Simulation summary

compound & symmetry & case & functional & remark & result \\
\hline
the reaction Mo(OH)* → Mo* + OH* on Si-terminated Mo5Si3(110) & - & - & rev-vdW-DF2 & this method missed its lab check; an earlier saddle may be higher & barrier height from the adsorbed reactant to the transition state 0.93 eV \\
SrZnSi & P63/mmc & r2SCAN structure & PBEsol + Boltzmann transport with a constant relaxation time & the same calculation in r2SCAN missed its lab check on Hall coefficients for a constant mean free path; the mean Hall coefficient's sign depends on the scattering that is assumed; may not be converged; so anisotropic that a polycrystal's value can lie far from the mean & ordinary Hall coefficient for B ∥ a and ω$_{cτ}$ ≪ 1 at 295 K (R$_{H}$ < 0 for electrons) 10.9 ×10⁻¹⁰ m³/C; normal Hall coefficient at 295 K in a weak magnetic field parallel to c (negative for n-type conduction) 53.6 ×10⁻¹⁰ m³/C; ordinary R$_{H}$ at 295 K (low-field limit, directional average, negative if electron-like) 25.1 ×10⁻¹⁰ m³/C \\
(1 0 11)[010] symmetric tilt grain boundary in C11b WSi$_{2}$ & - & - & LAK + Landauer transport & the same calculation in r2SCAN missed its lab check on pure metals' clean boundaries; sensitive to the cell, as the crystal has few channels & RA 10.1 fΩ m²; mean probability of electron backscattering at the interface 57.8 %; Landauer–Büttiker conductance per unit area 0.05737 ×10¹⁵ S/m² \\
one ruthenium atom incorporated on the aluminum sublattice of Al$_{3}$Sc at 2.5 Å below the Al/Sc-terminated (111) face & - & - & r2SCAN+rVV10 on rescaled rev-vdW-DF2 geometries & the same calculation in rev-vdW-DF2 missed its lab check on pure metals & formation energy of substitutional Ru on the Al site (referenced to the elemental solids) -0.10 eV; energy change on moving the impurity to this site from an equivalent site 4.9 Å below the surface 0.04 eV \\
H2 adsorbed on Si0.5Ge0.5(100)-(2×1), with one Cl on each dimer atom & - & coverage 0.82 per nm², intact & r2SCAN+rVV10 & one random arrangement of the alloy & adsorbate charge state from Bader charge analysis (net charge, electron gain negative) 0.00 e; change in vacuum level on adsorption -0.01 eV \\
a-Al$_{2}$O$_{3}$ slab with 7.2 surface OH per nm² & - & reaction O-[C3H7Cl2Si]* + MoCl5 → O-MoCl4* + [C3H7Cl2Si]Cl at a full inhibitor layer of trichloro(propyl)silane (bound by Si(nPr)Cl3 + H* → SiC3H7Cl2* + HCl; 2.7 per nm²), less one molecule per cell,, supercell area of 1.11 nm² & optB88-vdW//r2SCAN+rVV10 & not checked against measurements; one patch of a glass that a learned potential made; the slab has a lower form & reaction energy to the adsorbed products, relative to the separated reactants -0.73 eV; reaction energy from the separated reactants to the separated products -0.15 eV \\
benzaldehyde adsorbed on hydroxylated anatase TiO2(001), with 4.7 terminal OH per nm² & - & adsorbed without dissociation, 0.78/nm² & r2SCAN+rVV10 & the real surface's reconstruction is left out & distortion energy of the surface on adsorption 0.07 eV; adsorbate contribution to the deformation energy 0.02 eV; adsorbate-surface interaction energy E$_{int}$ at the adsorbed geometry -1.03 eV; nonlocal dispersion component of E$_{ads}$ -0.40 eV \\
clean c-TaN(100) with a distorted structure & - & O atom (in CO; bonded to C, and to Ta of the surface) of reacted CO (turned into CNO (with N from the slab, on Ta)), adsorption density 0.65 nm⁻² & r2SCAN ΔSCF on r2SCAN+rVV10 geometries & not checked against measurements; the thin slab distorts; the surface is metastable, as it has a lower form; includes a rearrangement of the slab; the slab is probably too thin, so it may be 0.4 eV off; other products may be lower & chemical shift of the oxygen 1s binding energy relative to oxygen bonded to carbon in CO vapour, corrected by adding the work function of the adsorbate-free surface -5.66 eV; O 1s XPS shift due to initial-state effects, relative to C-bound O in CO vapor, after adding the work function of the surface without adsorbate -1.54 eV; final-state relaxation contribution to the O 1s chemical shift from oxygen bonded to carbon in the free CO molecule, vacuum-referenced by adding the adsorbate-free surface's work function -4.12 eV \\
GaF$_{3}$(01$\bar{1}$2) slab at its fivefold-coordinated site & - & ligand transfer F* + Al(CH3)3 → CH3* + AlF(CH3)2, which hands CH3 to a top Ga atom (originally bonded to 5 F), cell area 2.01 nm² & RPBE//r2SCAN+rVV10 & not checked against measurements & reaction energy from the separated reactants to the separated products -0.48 eV; ΔE$_{rxn}$ (separated reactants → adsorbed products, before desorption) -0.99 eV; desorption energy of the volatile product 0.52 eV \\
a-SiO$_{2}$ slab with 4.1 surface OH per nm² & - & reaction O-H* + Hf(NMe2)4 → O-Hf(NMe2)3* + HNMe2 (Hf(NMe2)4 = tetrakis(dimethylamido)hafnium) at a full inhibitor layer of pivalic acid (bound by tBuCOOH + OH* → C5H9O2* + H2O; 2.8 per nm²), less one molecule per cell,, supercell area of 1.45 nm² & optB88-vdW//r2SCAN+rVV10 & not checked against measurements; one patch of a glass that a learned potential made; the slab has a lower form & reaction energy to the adsorbed products, relative to the separated reactants -2.29 eV; reaction energy from the separated reactants to the separated products -1.52 eV \\
amorphous In-Zn oxide (In:Zn = 1:1) & - & In atom (with a share of the trapped electrons; neighbours O at 2.11, 2.16, 2.16, 2.25 and 2.27 Å; nearest metal In at 2.82 Å; 3.74 Å from the defect) at an O vacancy holding one H (charge -1; as H on metal; the missing O was bonded to 1 In and 3 Zn; nearest metals Zn at 1.8 Å, Zn at 2.1 Å, In at 2.2 Å, Zn at 2.4 Å and Zn at 3.3 Å) & HSE06 ΔSCF on r2SCAN geometries & not checked against measurements; a learned potential made the glass; it may ionize in a larger cell; metals trap two of the electrons, and in HSE06 such forms are almost never as stable as charge +1; without the cell's charged background, about 0.2 eV higher per unit of positive charge & ΔE$_{B}$(In 3d) with respect to the pristine-film In average -0.59 eV \\
an extra Ti atom in amorphous TiN & - & relaxed from the largest voids, mean over sites & RPBE on r2SCAN geometries & the same calculation in r2SCAN missed its lab check; a learned potential made the glass; single hops understate the barrier to diffusion & activation energy of the lowest-barrier elementary jump 1.74 eV; insertion energy at the transition state of the easiest hop, with respect to bulk Ti 0.98 eV \\
HfZrO4 & P-1 & Ti on Zr's site, an ordered alloy & r2SCAN with HSE06 band edges & such peaks were too low in GaN; this method missed its lab check on levels & emission maximum assuming radiative hole capture by a center of charge -1 3.10 eV \\
wurtzite AlN with Ca on 4.17% of the cation sites and O on 4.17% of the anion sites & - & stress-free, Al$_{46}$Ca$_{2}$N$_{46}$O$_{2}$ SQS supercell, one configuration & HSE & the same calculation in r2SCAN+rVV10 missed its lab check & optical dielectric constant normal to the c-axis 4.13; ion-clamped dielectric constant parallel to c 4.30 \\
non-crystalline In-Zn oxide of metal composition In:Zn = 2:1 & - & In atom (neighbours O at 2.12, 2.18, 2.23, 2.28 and 2.30 Å; H at 1.91 Å; nearest metal In at 3.15 Å; 1.91 Å from the defect) at interstitial H (charge -1; as H on metal; nearest metals In at 1.9 Å, In at 1.9 Å, In at 3.0 Å, In at 3.1 Å and In at 3.4 Å) & HSE06 on r2SCAN geometries & such values missed their lab check, which had only other elements; a learned potential made the glass; the structure isn't a minimum in HSE06; usually not the lowest form at this charge & ¹¹⁵In NQCC (C_Q) -240 MHz; quadrupolar asymmetry parameter η$_{Q}$ 0.23 \\
ZnO:Hf (P6₃mc) with [Hf] = 8.8×10²⁰ cm⁻³ (2.08% of Zn sites) & - & non-SOC calculation, ordered array of neutral impurities, host at its undoped r2SCAN lattice constants & r²SCAN & the same calculation in HSE06 missed its lab check & E$_{F}$ − E$_{VBM}$ 2.646 eV; doping-induced increase in optical bandgap 1.591 eV; electron optical effective mass 0.528 m0; Drude plasma frequency 2.15 eV \\